| formula | symmetry | case | theory | result | expt. |
|---|---|---|---|---|---|
| orthorhombic Ba$_3$Pd$_2$Bi$_3$ | Cmcm | - | r2SCAN+rVV10 | density 8.29 g/cm³; energy above competing phases 32 meV/atom; cohesive energy 3.79 eV/atom; states at Fermi level 0.35 per eV per atom | - |
| rhombohedral GdHBrF | R$\bar{3}$m | - | r2SCAN+rVV10 | density 6.32 g/cm³; energy above competing phases 38 meV/atom; cohesive energy 4.69 eV/atom | - |
| tetragonal SrS$_2$ | I4/mcm | - | r2SCAN+rVV10 | density 3.55 g/cm³; energy above competing phases 4 meV/atom; cohesive energy 4.35 eV/atom | - |
| tetragonal Sr$_2$Ge$_2$Bi | P4/mbm | - | r2SCAN | density 6.09 g/cm³; energy above competing phases 71 meV/atom; cohesive energy 3.41 eV/atom; states at Fermi level 0.24 per eV per atom | - |
| GdZrNi2As2 | P-3m1 | - | r2SCAN | density 8.27 g/cm³; energy above competing phases 65 meV/atom; cohesive energy 5.17 eV/atom; states at Fermi level 0.42 per eV per atom | - |
| LiNbO3-type MnTiO$_3$ | - | - | r2SCAN+U+rVV10 | density 4.69 g/cm³; energy above competing phases 34 meV/atom | density = 4.68 g/cm³ (LiNbO3 structure (MnTiO3-II)) |
| orthorhombic HoNiGa$_4$ | Cmcm | no spin | r2SCAN | density 8.38 g/cm³; states at Fermi level 0.291 per eV per atom | - |
| Ag2CdSiTeSe3 | Cm | - | r2SCAN+rVV10 | density 5.64 g/cm³; energy above competing phases 62 meV/atom; cohesive energy 3.23 eV/atom | - |